[r2SCAN+rVV10] 4H-SnS2 (P63mc), Mn substituting for Sn, 1 in 18: energy of substitution = -0.49 eV
[r2SCAN+D3(BJ)] V2Mo2S5Se3 (Pm, monoclinic), Nb-for-vanadium substitution (next to 1 S and 5 Se), 1-in-4 replacement: energy of substitution = -0.39 eV
[DFT-PBEsol] pyrite platinum pernitride, Zn-for-N substitution, 1-in-16 replacement: energy of substitution = 5.14 eV
[SCAN+rVV10] Sn5Te7 (P-3m1, trigonal), Bi-for-Sn substitution (site 2 of 3), 1-in-15 replacement (remark: doubtful: it includes the strain energy of another functional's geometry): energy of substitution = 0.12 eV
[PET-OMat-S (machine-learned potential)] Fe3Ni4Al (C2/m), Ga substituting for Al, 1 in 4: energy of substitution = 0.47 eV
[PET-MAD-S 1.6 (machine-learned potential)] niobium diselenide (NbSe2) (P6_3/mmc, hexagonal), Hf-for-Nb substitution (site 1 of 2), 1-in-12 replacement (remark: doubtful: it includes the strain energy of another functional's geometry): energy of substitution = -1.38 eV
[PET-OMat-S (machine-learned potential)] TaHfC2 (P3m1, trigonal), Zr-for-Hf substitution (site 1 of 3), 1-in-9 replacement: energy of substitution = 0.19 eV
[DFT-PBEsol] L12 TiIr3 (Pm-3m), In substituting for Ir, 1 in 24: energy of substitution = 0.88 eV
[DFT-PBEsol] Ga7Hf (Fm-3m, cubic), Sn-for-Ga substitution (next to 12 Ga), 1-in-28 replacement: energy of substitution = 0.49 eV
[SG4] AlInO2 (R-3m, rhombohedral), Ge-for-Al substitution, 1-in-7 replacement: energy of substitution = 3.64 eV
[DFT (r2SCAN)] V4N2PAs (P-6m2), O substituting for N, 1 in 8: energy of substitution = -0.61 eV
[DFT-PBEsol] scheelite-type barium tungstate, Mn-for-W substitution, 1-in-4 replacement: energy of substitution = 3.80 eV